PBE+D3(BJ) run on Mo2S3Te (Imm2), -1.6% uniaxial strain along [100] (remark: doubtful: the gap is so narrow that the bands may be inverted) finished: hole mass (harmonic mean over directions) = 1.480 m_e